Calculated properties

r2SCAN+rVV10 gives Na2RuCl6 (R-3) (on the lattice of Na2RuBr6) a maximum site-projected spin moment of 1.453 μB.

HISS gives Mn4Pd3Cu (P4/mmm) (remark: not the ground state) a maximum site-projected spin moment of 4.553 μB.

BLYP predicts that Sr2CoZnO2Se2 (P3m1, No. 156) (uniaxially strained by -1% along [11-20]) (remark: not the ground state) has a maximum site-projected spin moment of 2.430 μB.

hybrid DFT (HSE06) predicts that TiCrSn2O8 (Immm, No. 71) has a maximum site-projected spin moment of 2.046 μB.

TPSS predicts that MnHfF6 (Fm-3m, No. 225) has a maximum site-projected spin moment of 4.636 μB.

DFT (LDA) predicts that CaTiF5 (C2/c, No. 15) has a maximum site-projected spin moment of 0.799 μB.

r2SCAN+rVV10 predicts that RuNO2F6 (Cmmm, No. 65) (at 1.5 GPa) has a maximum site-projected spin moment of 1.815 μB.

DFT (PBEsol) predicts that Ba2OsBiO6 (R-3, No. 148) (uniaxially strained by +1.5% along [1-100]) (remark: not the ground state) has a maximum site-projected spin moment of 1.499 μB, an energy relative to the unstrained structure of 0.549 meV/atom and a uniaxial normal stress (compression negative) of 1.381 GPa.

hybrid DFT (HSE06) gives WRe3S6Te2 (P3m1) (remark: doubtful: the run may have ended in a false, metastable or unconverged electronic or spin state) a maximum site-projected spin moment of 0.145 μB.

optPBE-vdW predicts that In2CrN3 (C2/m, No. 12) has a maximum site-projected spin moment of 2.866 μB.

SCAN0 gives Rb4RhO4 (C2/m, No. 12) a maximum site-projected spin moment of 1.753 μB.

DFT (r2SCAN) gives anhydrous copper nitroprusside (FeCuC5N6O) (ε_biax = +2.4% in the (001) plane, all other strains zero) a maximum site-projected spin moment of 0.747 μB, an energy relative to the unstrained structure of 11.40 meV/atom and an average in-plane normal stress (+ tensile, − compressive) of 3.621 GPa.